Computed values

compound; space group; method; result; experiment
La2P3N7; C2/c; r2SCAN meta-GGA; "pressure coefficient of the band gap dE_g/dP 7.1 meV/GPa; calculated bandgap volume deformation potential α_V -1.16 eV; bulk modulus −V(∂P/∂V) 165 GPa"; -
Ba8PtSi2O14; C2/m; r2SCAN meta-GGA; "pressure coefficient of the band gap dE_g/dP 13.3 meV/GPa; calculated bandgap volume deformation potential α_V -1.07 eV; calculated volume deformation potential of the minimum direct band gap -1.19 eV; bulk modulus −V(∂P/∂V) 80.8 GPa"; -
RbLiS; P4/nmm; r2SCAN meta-GGA; "pressure coefficient of the band gap dE_g/dP 178 meV/GPa; calculated bandgap volume deformation potential α_V -4.81 eV; calculated volume deformation potential of the minimum direct band gap -5.15 eV; bulk modulus −V(∂P/∂V) 27.1 GPa"; -
ThTaN3; Pm-3m; r2SCAN meta-GGA; "pressure coefficient of the band gap dE_g/dP -7.6 meV/GPa; calculated bandgap volume deformation potential α_V 1.97 eV; calculated volume deformation potential of the minimum direct band gap 1.97 eV; bulk modulus −V(∂P/∂V) 259 GPa"; -
K2CeYSe4; P2/m; r2SCAN+rVV10; "pressure coefficient of the band gap dE_g/dP -104 meV/GPa; calculated bandgap volume deformation potential α_V 4.04 eV; calculated volume deformation potential of the minimum direct band gap 4.04 eV; d ln M/d ln V 0.09; bulk modulus −V(∂P/∂V) 39.0 GPa"; -
Rb3CrF6; Fm-3m; r2SCAN+U; "pressure coefficient of the band gap dE_g/dP 36.6 meV/GPa; calculated bandgap volume deformation potential α_V -1.47 eV; calculated volume deformation potential of the minimum direct band gap -1.47 eV; d ln M/d ln V 0.03; bulk modulus −V(∂P/∂V) 40.1 GPa"; -
CaAuScS3; Cmcm; r2SCAN meta-GGA; "pressure coefficient of the band gap dE_g/dP -19.2 meV/GPa; calculated bandgap volume deformation potential α_V 0.89 eV; calculated volume deformation potential of the minimum direct band gap 0.85 eV; bulk modulus −V(∂P/∂V) 46.5 GPa"; -
Ba3MnO5; I4/mcm; r2SCAN+U; "pressure coefficient of the band gap dE_g/dP -4.3 meV/GPa; calculated bandgap volume deformation potential α_V 0.34 eV; calculated volume deformation potential of the minimum direct band gap 0.51 eV; d ln M/d ln V 0.17; bulk modulus −V(∂P/∂V) 78.7 GPa"; -
Ca3AlP3; Cmce; r2SCAN meta-GGA; "pressure coefficient of the band gap dE_g/dP -24.4 meV/GPa; calculated bandgap volume deformation potential α_V 1.43 eV; calculated volume deformation potential of the minimum direct band gap 1.43 eV; bulk modulus −V(∂P/∂V) 58.4 GPa"; -
BaCo2(PO4)2; R-3; r2SCAN+U; "pressure coefficient of the band gap dE_g/dP -4.7 meV/GPa; calculated bandgap volume deformation potential α_V 0.32 eV; calculated volume deformation potential of the minimum direct band gap 0.19 eV; d ln M/d ln V 0.00; bulk modulus −V(∂P/∂V) 67.9 GPa"; -
Na2Pt(OH)6; P-3; r2SCAN+rVV10; "pressure coefficient of the band gap dE_g/dP -19.3 meV/GPa; calculated bandgap volume deformation potential α_V 0.74 eV; calculated volume deformation potential of the minimum direct band gap 0.65 eV; bulk modulus −V(∂P/∂V) 38.2 GPa"; -
CrAlP; I4mm; r2SCAN meta-GGA; "pressure coefficient of the band gap dE_g/dP 1.0 meV/GPa; calculated bandgap volume deformation potential α_V -0.16 eV; calculated volume deformation potential of the minimum direct band gap -0.85 eV; bulk modulus −V(∂P/∂V) 164 GPa"; -
SnS2; R-3m; r2SCAN+rVV10; "pressure coefficient of the band gap dE_g/dP -126 meV/GPa; calculated bandgap volume deformation potential α_V 3.10 eV; calculated volume deformation potential of the minimum direct band gap 1.02 eV; bulk modulus −V(∂P/∂V) 24.7 GPa"; SnS2 (P-3m1): bulk modulus 27.9 GPa
SrCuScTe3; Cmcm; r2SCAN+rVV10; "pressure coefficient of the band gap dE_g/dP -38.3 meV/GPa; calculated bandgap volume deformation potential α_V 1.78 eV; calculated volume deformation potential of the minimum direct band gap 1.09 eV; bulk modulus −V(∂P/∂V) 46.4 GPa"; -
C6H8CaO7; C2/m; r2SCAN+rVV10; "pressure coefficient of the band gap dE_g/dP -15.0 meV/GPa; calculated bandgap volume deformation potential α_V 0.25 eV; calculated volume deformation potential of the minimum direct band gap 0.25 eV; bulk modulus −V(∂P/∂V) 16.9 GPa"; -
RbV(HPO3)2; Cmc2_1; r2SCAN+U; "pressure coefficient of the band gap dE_g/dP -8.3 meV/GPa; calculated bandgap volume deformation potential α_V 0.31 eV; calculated volume deformation potential of the minimum direct band gap 0.36 eV; d ln M/d ln V 0.03; bulk modulus −V(∂P/∂V) 37.1 GPa"; -
Ba3Sc2Bi4; C2/m; r2SCAN+rVV10; "pressure coefficient of the band gap dE_g/dP -62.3 meV/GPa; calculated bandgap volume deformation potential α_V 1.67 eV; calculated volume deformation potential of the minimum direct band gap 1.50 eV; bulk modulus −V(∂P/∂V) 26.8 GPa"; -
FeOF3; P-1; r2SCAN+U+rVV10; "pressure coefficient of the band gap dE_g/dP 47.3 meV/GPa; calculated bandgap volume deformation potential α_V -0.47 eV; calculated volume deformation potential of the minimum direct band gap -0.50 eV; d ln M/d ln V 0.01; bulk modulus −V(∂P/∂V) 9.9 GPa"; -
Bi2ZnPtO6; P2_1/c; r2SCAN meta-GGA; "pressure coefficient of the band gap dE_g/dP 14.0 meV/GPa; calculated bandgap volume deformation potential α_V -1.54 eV; calculated volume deformation potential of the minimum direct band gap -1.08 eV; bulk modulus −V(∂P/∂V) 111 GPa"; -
CaAgFeF6; P4_2nm; r2SCAN+U; "pressure coefficient of the band gap dE_g/dP -51.7 meV/GPa; calculated bandgap volume deformation potential α_V 3.82 eV; calculated volume deformation potential of the minimum direct band gap 3.82 eV; d ln M/d ln V 0.03; bulk modulus −V(∂P/∂V) 73.9 GPa"; -
C18H19N; C2; r2SCAN+rVV10; "pressure coefficient of the band gap dE_g/dP -67.5 meV/GPa; calculated bandgap volume deformation potential α_V 0.70 eV; calculated volume deformation potential of the minimum direct band gap 0.63 eV; bulk modulus −V(∂P/∂V) 10.3 GPa"; -
TlRe3S4Cl2; P-1; r2SCAN+rVV10; "pressure coefficient of the band gap dE_g/dP -81.4 meV/GPa; calculated bandgap volume deformation potential α_V 1.88 eV; calculated volume deformation potential of the minimum direct band gap 1.86 eV; bulk modulus −V(∂P/∂V) 23.0 GPa"; -
santite (KB5O6(OH)4·2H2O); -; r2SCAN+rVV10; "pressure coefficient of the band gap dE_g/dP 125 meV/GPa; calculated bandgap volume deformation potential α_V -3.45 eV; calculated volume deformation potential of the minimum direct band gap -3.45 eV; bulk modulus −V(∂P/∂V) 27.7 GPa"; -
ZrSnS4; C2/m; r2SCAN+rVV10; "pressure coefficient of the band gap dE_g/dP -159 meV/GPa; calculated bandgap volume deformation potential α_V 4.11 eV; calculated volume deformation potential of the minimum direct band gap 3.07 eV; bulk modulus −V(∂P/∂V) 25.9 GPa"; -
MgNb2O6; C2/m; r2SCAN meta-GGA; "pressure coefficient of the band gap dE_g/dP -1.1 meV/GPa; calculated bandgap volume deformation potential α_V 0.13 eV; calculated volume deformation potential of the minimum direct band gap -0.14 eV; bulk modulus −V(∂P/∂V) 113 GPa"; -
Ba4Mg(CN2)4F2; P2_1/c; r2SCAN meta-GGA; "pressure coefficient of the band gap dE_g/dP -4.9 meV/GPa; calculated bandgap volume deformation potential α_V 0.33 eV; calculated volume deformation potential of the minimum direct band gap -0.03 eV; bulk modulus −V(∂P/∂V) 67.6 GPa"; -
K2PtH4; P4_2/mnm; r2SCAN meta-GGA; "pressure coefficient of the band gap dE_g/dP 72.4 meV/GPa; calculated bandgap volume deformation potential α_V -1.30 eV; calculated volume deformation potential of the minimum direct band gap -1.30 eV; bulk modulus −V(∂P/∂V) 17.9 GPa"; -
C34H30N2NiO12; P-1; r2SCAN+rVV10; "pressure coefficient of the band gap dE_g/dP -92.9 meV/GPa; calculated bandgap volume deformation potential α_V 1.77 eV; calculated volume deformation potential of the minimum direct band gap 1.86 eV; bulk modulus −V(∂P/∂V) 19.1 GPa"; -
KTlCdGeTe4; I222; r2SCAN+rVV10; "pressure coefficient of the band gap dE_g/dP -57.6 meV/GPa; calculated bandgap volume deformation potential α_V 1.41 eV; calculated volume deformation potential of the minimum direct band gap 1.49 eV; bulk modulus −V(∂P/∂V) 24.5 GPa"; -
P2S7; P-1; r2SCAN+rVV10; "pressure coefficient of the band gap dE_g/dP -94.9 meV/GPa; calculated bandgap volume deformation potential α_V 1.16 eV; calculated volume deformation potential of the minimum direct band gap 0.82 eV; bulk modulus −V(∂P/∂V) 12.2 GPa"; -
Fe2VS4; Cm; r2SCAN meta-GGA; "pressure coefficient of the band gap dE_g/dP -32.2 meV/GPa; calculated bandgap volume deformation potential α_V 2.37 eV; calculated volume deformation potential of the minimum direct band gap 1.91 eV; d ln M/d ln V 0.55; bulk modulus −V(∂P/∂V) 73.8 GPa"; -
NiB12H12; C2/c; r2SCAN+rVV10; "pressure coefficient of the band gap dE_g/dP -57.7 meV/GPa; calculated bandgap volume deformation potential α_V 0.61 eV; calculated volume deformation potential of the minimum direct band gap 0.46 eV; d ln M/d ln V 0.00; bulk modulus −V(∂P/∂V) 10.6 GPa"; -